Calculated properties

HSE06 gives a carbon atom occupying an oxygen lattice site in m-HfO2 (charge -1, spin 1/2, on the O site with 4 Hf at a mean 2.20 Å, about C1 symmetry, nucleus: Hf with 6 O at 2.08 to 2.24 Å and 1 C at 2.20 Å, 2.2 Å from the atom with the most spin) (remark: this charge is never the stable one; the isotropic part lacks core polarization) an isotropic hyperfine coupling constant of ¹⁷⁷Hf of -19.3 MHz and a ¹⁷⁷Hf dipolar HFC A_dip (A∥ = A_iso + 2A_dip) of -0.76 MHz.